compound; space group; theory; result
BaCa(CO3)2; P321; r2SCAN; "conduction-band density-of-states effective mass 1.1 m₀; effective density of states for electrons at T = 300 K 2.8e+19 cm⁻³; energy separation between the two lowest conduction bands 0.76 eV; hole eff. mass 3.2 m₀; m_h* (DOS) 5.6 m₀; N_v at 300 K 3.4e+20 cm⁻³"
C14H11ClN2OS; P-1; r2SCAN+rVV10; "second-order elastic constant C44 7.9 GPa; second-order elastic constant C55 6.6 GPa; second-order elastic constant C66 5.3 GPa; second-order elastic constant C14 0.6 GPa; second-order elastic constant C15 0.1 GPa; second-order elastic constant C16 0.0 GPa"
PbZnIn2O6; R3; r2SCAN; "conduction-band density-of-states effective mass 0.17 m₀; effective density of states for electrons at T = 300 K 1.7e+18 cm⁻³; energy separation between the two lowest conduction bands 4.01 eV; hole eff. mass 4.0 m₀; m_h* (DOS) 10 m₀; N_v at 300 K 8.4e+20 cm⁻³"
InBrCl2; P-1; r2SCAN+rVV10; CBM effective mass 0.52 m₀
Ge3SbSe6; P2_1/m; r2SCAN+rVV10; mean atomic volume 25.2 Å³ per atom
Y2Pd2In3; C2/m; r2SCAN; "colour parameter L* 78; a* coordinate in CIELAB color space -2; CIELAB b* 5; C*_ab 6"
LiC5H3O2N4·2H2O; P1; r2SCAN+rVV10; "hull distance 81 meV atom⁻¹; crystal binding energy relative to isolated atoms 4.83 eV atom⁻¹; ρ_calc 1.73 g/cc"
PbNbF6; C2/m; HSE06; calculated minimum direct energy gap 2.32 eV